Calculated properties

Calculations on Co segregated at the Σ5 (210)[001] symmetric tilt grain boundary in fcc Rh (Rh-site substitution at the loosest site, GB area per solute 0.81 nm²) with r2SCAN meta-GGA (remark: this method missed its lab check) yield a ΔE_seg (bulk Rh substitutional reference, negative = exothermic segregation) of 0.18 eV.

Calculations on Al at the coincidence interface of Rh(111) with β-Si3N4(0001) (one solute atom per 1.56 nm², matched at 25:3 surface cells, rotated by 30°, Si3N4 strained by 2% and 2%) with r2SCAN meta-GGA (remark: not checked against measurements; an idealized interface, with no sites tried inside the Si3N4) yield a segregation energy at the most stable site, relative to a substitutional site in bulk Rh (negative = favorable segregation) of -0.40 eV.